Computed values

adsorbate-free Co (0001) facet, Cl atom (in Cl2Si; bonded to Si; one of 2 alike) of reacted SiCl4 (split into Cl2Si (on Co) and 2 × Cl (on Co)), coverage 1.19 × 10¹⁴ cm⁻² | r2SCAN on r2SCAN+rVV10 geometries (remark: other products may be lower) | Bader charge of Cl (ground state) -0.73 e | Bader charge of Cl (with the core hole, counting its charge) -0.07 e | adsorbate's gain of Bader electrons with the core hole (which overstates the charge transfer) 0.82
non-crystalline HfO$_2$ carrying 6.7 OH per nm² of surface, surface Hf atom (bonded to 6 O, and to O of the adsorbate; 3.3 Å below the adsorbate-free surface's top heavy atom) beside intact adsorbed EtOH, coverage 0.84 × 10¹⁴ cm⁻² | HSE06 ΔSCF on r2SCAN+rVV10 geometries (remark: its lab check passed, but had no case like this; one small patch, and a learned potential made the glass; less sure for a transition metal in a compound) | core-level Hf 4f7/2 binding-energy shift (relative to the substrate's own line) 0.30 eV
wurtzite-structure GaN with 16.7% of its cation sites occupied by Dy, fully relaxed, single Ga$_{40}$Dy$_8$N$_{48}$ SQS, single domain | r2SCAN+rVV10 | clamped-ion piezoelectric constant e33 -0.87 C/m² | internal-strain part of the piezoelectric constant e33 2.13 C/m² | clamped-ion elastic constant C33 391 GPa
amorphous SiO$_2$ (OH/Si = 1/6, modeled as Si$_{36}$O$_{75}$H$_6$), one H2O molecule, one amorphous cell, at its Si7O7 ring bottleneck, nearest atom 1.8 Å from the center in the gas-free matrix, minimum penetrant–matrix distance H–O 1.76 Å | r2SCAN on r2SCAN+rVV10 geometries (remark: not checked against measurements; the glass is a bond-switching model; a lower path may be missing) | barrier to permeation (highest point of the easiest path through the glass, relative to the free gas) 0.74 eV | barrier to diffusion (highest point of the easiest path through the glass, relative to the lowest site) 1.31 eV